First-principles data

- reduced-density amorphous InGaZnO4 (ρ = 5.53 g cm⁻³), O atom (bonded to 1 In, 1 Ga and 1 Zn; 3.21 Å from the defect) at interstitial H (charge +1; as a hydroxyl; nearest metals In at 2.6 Å, In at 2.6 Å, Zn at 2.8 Å, Ga at 3.0 Å and Ga at 3.0 Å): r2SCAN meta-GGA (remark: such values missed their lab check; a learned potential made the glass) nuclear quadrupole coupling constant C_Q of ¹⁷O 4.89 MHz, asymmetry ηQ of the quadrupole coupling tensor 0.35